Simulation summary

When C₃GeSr [P6/mmm] is calculated with r2SCAN, the V/N is 15.2 Å^3/atom. We ran HSE06 on NaLuF₄ (sodium lutetium fluoride) [I4₁/amd] and found that its calculated E_gap is 9.06 eV. We ran r2SCAN+rVV10 on NiP₂Rb₂ [Cmcm] and found that its lowest optic-mode frequency ω_opt,min is 59 cm^-1 and its top of the phonon spectrum at Γ with the LO–TO correction applied is 504 cm^-1. We ran r2SCAN on Au₄CaMg₂ [I4/mmm] and found that its net spin moment is 0.00 Bohr magnetons per atom. We ran r2SCAN on Si₃Te₂Th₄ [R3̄m] and found that its formation enthalpy is -1.06 eV atom⁻¹. We ran r2SCAN on B₂₄Ba₃Th [Im3̄m] and found that its theoretical density is 5.01 g cm⁻³, its energy relative to competing phases is 2 meV/atom, its cohesive energy is 6.25 eV atom⁻¹ and its DOS(EF) is 0.08 per eV per atom. We ran r2SCAN+D4 on AsBrO [P2₁/c] and found that its theoretical density is 3.90 g cm⁻³ and its energy relative to competing phases is 3 meV/atom. We ran r2SCAN+rVV10 with independent particles and HSE06's gap on In₂Sn₁₇ [P1] and found that its high-frequency dielectric constant ε∞ in the independent-particle approximation is 19.31, its polarization anisotropy of the absorption onset is 0.05 eV, its maximum theoretical power conversion efficiency (PCE) of a solar absorber layer 30 nm thick is 20.4 % and its absorption coefficient at 589 nm is 56.28 per μm.